Calculated properties

An In atom (bonded to 6 O; 3.54 Å from the defect) at an O vacancy holding two H (charge +2; as one H on metal and a hydroxyl; the missing O was bonded to 2 In and 1 Ga; nearest metals Ga at 1.8 Å, In at 2.3 Å, In at 2.9 Å, In at 3.7 Å and Ga at 3.7 Å) in amorphous indium-gallium oxide (1:1 In:Ga) was studied in LAK on r2SCAN geometries (remark: such values missed their lab check, which had only other elements; a learned potential made the glass), where its indium-115 quadrupolar coupling C_Q equals 174 MHz.
Within HSE06 ΔSCF on r2SCAN+rVV10 geometries, an O atom (in C2H6InO3; bonded to H and O; donating an H bond to O) of the adsorbed product of the step O-InMe2* + O3 → O-InMe(CH2-OOOH)* (earlier: InMe3 binds at O-H and loses Me as CH4) on hydroxylated bixbyite In2O3(111) surface with 3.4 bridging OH groups per nm² (adsorbate coverage of 0.56 per nm²) (remark: not checked against measurements; the product may have lower forms; less sure, as electrons probably drifted into a level that the hole pulls down) is found to have a ΔBE(O 1s) vs. O bonded to O in O3(g) of -3.88 eV.
Within hybrid DFT (HSE06), the Ta(Zr)–Y(Zr) complex in m-ZrO2 (charge-state-specific ground-state geometry) (remark: not checked against measurements) is found to have a lowest principal elastic dipole moment at charge 0 (positive sign: defect expands the lattice) of 0.6 eV, a median of the three elastic dipole tensor eigenvalues for the defect with charge 0 (positive when the crystal tends to expand) of 3.2 eV and an elastic dipole tensor, max. principal value (q = 0, > 0 for expansion) of 5.7 eV.
adsorbed BCl3 on a hydroxylated α-Al2O3(1-102) slab with 4.1 terminal OH and 4.1 bridging OH per square nanometre (non-dissociative adsorption, θ = 0.82 nm⁻²) was studied in rev-vdW-DF2//r2SCAN+rVV10 (remark: not checked against measurements), where its adsorption energy (negative if bound) equals -1.61 eV.